First-principles data

Q: What does r2SCAN meta-GGA give for Yb6NpO12 [R-3]?
A: The first-neighbor distance r(Np–O) is 2.06 Å and the first-neighbor distance r(Yb–O) is 2.17 Å.